{"formula": "YBiO2I2", "sg": "P4mm", "case": "neutral I vacancy (next to 1 Bi, 8 I, 4 O and 4 Y), 24-atom cell", "xc": "HSE06+D3(BJ)", "remark": "doubtful", "net μ_spin per cell [μB]": 0.000, "maximum site-projected spin moment [μB]": 0.000}
{"formula": "InAl3PSb3", "sg": "Pmm2", "case": "neutral Sb vacancy (site 2 of 3), 32-atom cell", "xc": "DFT-r2SCAN", "net μ_spin per cell [μB]": 1, "maximum site-projected spin moment [μB]": 0.055}
{"formula": "tetragonal BaSr2GaO4F", "sg": "No. 140", "case": "substitutional lead on the gallium site (PbGa), 1 out of 4", "xc": "BEEF-vdW", "net μ_spin per cell [μB]": 1.002, "maximum site-projected spin moment [μB]": 0.160}
{"formula": "trigonal GaAl2P3", "sg": "No. 156", "case": "neutral phosphorus vacancy defect (VP) (next to 4 Al), 24 atoms per supercell", "xc": "DFT-PBEsol", "remark": "doubtful: the moment doesn't fit the electron count, so bands are partly filled on this k-mesh", "net μ_spin per cell [μB]": 0.776, "maximum site-projected spin moment [μB]": 0.042}